Simulation summary

1. BiAsSe2S in R3m, (0001) surface: r²SCAN+rVV10 surface energy γ 0.2 J m⁻²
2. monoclinic ordered CuInTe1.5S0.5 in C2, (110) surface: r²SCAN+rVV10 (remark: may be polar) surface energy γ 0.6 J m⁻²
3. tetragonal SnHgSrBa in P4/nmm, (101) surface: r2SCAN surface energy γ 0.5 J m⁻²
4. hexagonal Pd2Ba3S in P6_3/mmc, (10-14) surface: r2SCAN surface energy γ 0.5 J m⁻²
5. MnNi2Pt in P4/mmm, (212) surface: r2SCAN surface energy γ 2.2 J m⁻²
6. rhombohedral AsPO4 in R3, (11-23) surface: r²SCAN+rVV10 (remark: perhaps lowered by a distortion) surface energy γ 0.7 J m⁻²
7. Rb2Si4O9 in P-1, (111) surface: r2SCAN surface energy γ 0.5 J m⁻²
8. trigonal Ti3LiS4 in P-3m1, (0001) surface: r2SCAN surface energy γ 0.7 J m⁻²